H-covered Si(100)-(2×1) at 1 ML (one H per dimer atom), reaction Si-H* + SiH2(NEt2)2 → Si-SiH2(NEt2)* + HNEt2 (ligand exchange on a hydrogen-ended surface), 1.18 nm² cell by r2SCAN+rVV10 (remark: not checked against measurements) => pre-reaction adsorption energy, negative when bound -0.60 eV, net reaction energy including product desorption, from separated reactants to separated products 0.12 eV, reaction energy at the most stable site found, from separated reactants to separated products 0.07 eV